DFT results

Within r2SCAN+rVV10, single cobalt adatom on suspended monolayer SnS2 (1T polytype) without defects (at the transition state for passing through) is found to have a deformation energy of the sheet of 3.57 eV.
Rh incorporated on the Ga sublattice in wurtzite GaN (net spin 2 μB at charge 0 and 3 μB at charge -1) was studied in HISS (remark: such values missed their lab check), where its emission width at 0 K (electron capture at charge 0) equals 0.49 eV and its emission width at 0 K (hole capture at charge -1) equals 0.46 eV.
N on O's site in InGaZnO4 (P2/m) (Ga and Zn ordered in rows, charge 0, spin 1/2, on the O site with 2 Ga and 2 Zn at a mean 2.03 Å, about Cs symmetry, nucleus: O with 2 Ga at 1.88 to 2.20 Å and 2 Zn at 1.97 to 1.98 Å, 2.77 Å from the atom with the most spin, mean of 2 alike) was studied in r2SCAN on HSE06 geometries (remark: in a test radical the isotropic part was over 25% off the all-electron value), where its isotropic ¹⁷O hyperfine coupling a equals -15.7 MHz and its axial ¹⁷O hyperfine coupling b (A∥ = a + 2b) equals -6.54 MHz.
Ge substituting for N in free-standing single-layer h-BN was studied in hybrid DFT (HSE06) (remark: depends on the cell's size; not checked against measurements), where its formation energy when neutral (from diamond-structure Ge and N2 gas) equals 7.95 eV.
gaseous BMe3(AsH3)⁺ (doublet, cation of: (arsine)trimethylboron) was studied in ωB97X-D3(BJ), where its largest C-B-C angle equals 126 degrees.
Within DFT (r2SCAN), a Ga atom (neighbours O at 1.84, 1.87, 1.91 and 1.93 Å; nearest metal Ga at 2.94 Å; 1.76 Å from the defect) at an O vacancy (charge +1; the missing O was bonded to 3 Ga; nearest metals Ga at 1.7 Å, Ga at 1.8 Å, Ga at 2.1 Å, Ga at 3.1 Å and Ga at 3.1 Å) in a-Ga2O3 (remark: not checked against measurements; a learned potential made the glass; this method's Ga and In couplings were 30 to 70% too small in two measured radicals; the isotropic part lacks core polarization; this form is never the stable one in HSE06) is found to have an isotropic ⁶⁹Ga hyperfine coupling of 269 MHz, a principal ⁶⁹Ga hyperfine value (smallest in size) of 257 MHz, a principal ⁶⁹Ga hyperfine value (middle in size) of 258 MHz and a principal ⁶⁹Ga hyperfine value (largest in size) of 293 MHz.
Within scalar-relativistic Hartree-Fock, an isolated pair of neutral Ar and Au atoms (lowest electronic state found, relative to the separate atoms) (remark: not checked against measurements) is found to have an interaction energy (0.3 Å apart) of 8235.3 eV, an interaction energy (0.35 Å apart) of 5544.9 eV, an interaction energy (0.4 Å apart) of 3844.0 eV, an interaction energy (0.45 Å apart) of 2723.0 eV, an interaction energy (0.5 Å apart) of 1976.1 eV and an interaction energy (0.6 Å apart) of 1114.1 eV.
an adlayer of Me-amd on Ru/Si-terminated CsCl-type RuSi(110) (0.97 nm² cell, Me-amd: N,N'-dimethylacetamidinate) was studied in rev-vdW-DF2 (remark: the surface itself rearranges; at best metastable in rev-vdW-DF2; a forced packing, past saturation), where its work function (5.1 per nm²) equals 2.72 eV and its mean Bader charge per adsorbate (5.1 per nm²) equals -0.72 e.
Within B3LYP-D4/C-PCM, the aqueous cleavage of the In-O bond of In(OH)2(H2O)-OZn(OH)(H2O)2 (a cluster model of an oxide of In, Ga, Zn or Sn, such as IGZO or ITO) by oxalic acid (3 further explicit waters, etchant at 1 mol/L, a path on which the metal first binds the new group) (remark: this method missed its lab check; the metal has fewer neighbors than in many solids, so may react far more easily than its film; the metal may hold too few waters; ωB97M-V's barriers on metals are below measured ones; forms with a further bridge, which can be much lower, were left out) is found to have a Gibbs energy rise at 25 °C (between the two points that set ωB97M-V's barrier) of 40.4 kJ/mol.
Within scalar-relativistic r2SCAN, the isolated neutral Be–Co diatomic system (lowest electronic state found, relative to the separate atoms) (remark: not checked against measurements; r2SCAN's free Co atom has a configuration that isn't the lowest in CCSD(T)) is found to have an interaction energy (0.6 Å apart) of 133.7 eV, an interaction energy (0.7 Å apart) of 74.58 eV, an interaction energy (0.8 Å apart) of 42.26 eV, an interaction energy (0.9 Å apart) of 24.75 eV, an interaction energy (1 Å apart) of 15.15 eV and an interaction energy (1.1 Å apart) of 8.826 eV.
Within r2SCAN with HSE06 band edges, Na incorporated on the B sublattice in zinc-blende BAs (remark: not converged with the cell's size; may be too deep) is found to have a transition level above valence band (+1/0) of 0.47 eV and a transition level below conduction band (+1/0) of 1.36 eV.
Within r2SCAN+rVV10//rev-vdW-DF2, the Mo(111) slab with adsorbed Al(acac)(CH3)2 (acac: acetylacetonate) (remark: the same calculation in rev-vdW-DF2 missed its lab check) is found to have an adsorption energy (negative if bound) of -3.60 eV and a formation energy (against Al(s), CH4(g), H2O(g) and H2(g)) of 1.77 eV.
the reaction B2* → 2 B* on Ru(0001) was studied in rev-vdW-DF2, where its B-B distance in the transition state (breaking bond) equals 2.14 Å, its magnitude of the transition state's imaginary frequency (rigid slab) equals 268 cm-1, its net Bader charge on the adsorbate in the transition state equals 0.10 e and its zero-point correction to the forward barrier equals -0.04 eV.
Within rev-vdW-DF2, surface-bound PF3 on the (111) facet of platinum (1.29 nm² cell) (remark: a forced packing, past saturation) is found to have a work function (6.2 per nm²) of 5.96 eV, a mean Bader charge per adsorbate (6.2 per nm²) of 0.21 e, a work function (7.0 per nm²) of 5.88 eV and a mean Bader charge per adsorbate (7.0 per nm²) of 0.20 e.
an isolated pair of neutral Na and Si atoms (lowest electronic state found, classical scattering by the repulsive part of the potential, by centre-of-mass energy) was studied in scalar-relativistic CCSD(T) (remark: not checked against measurements), where its momentum-transfer cross section (at 100 eV) equals 2.35 Å², its momentum-transfer cross section (at 300 eV) equals 1.33 Å², its momentum-transfer cross section (at 1000 eV) equals 0.560 Å² and its momentum-transfer cross section (at 3000 eV) equals 0.222 Å².
Within ωB97M-V with measured sublimation enthalpies and rev-vdW-DF2's formation energy of the solid, the reaction 3/2 Al(CH3CH(CH2)CH3)3(g) + CoCp2(g) → CoAl(s) + 1/2 AlCp(g) + 3/2 CpH(g) + 3/2 CH3CH(CH3)CH3(g) + 3 CH3C(CH2)CH3(g) (remark: this method missed its lab check) is found to have a reaction enthalpy at 298 K of -0.49 eV.